Calculated properties

| Compound | Space group | System | Functional | Remark | Distance between Ru and its nearest neighbor As in the -1 charge state [angstrom] | off-center distance of the Ru dopant, charge state -1 [angstrom] |
|---|---|---|---|---|---|---|
| ordered In0.25Al0.75As | P-43m | Ru_Al center, atomically ordered alloy | r²SCAN | this charge state isn't settled | 2.44 | 0.00 |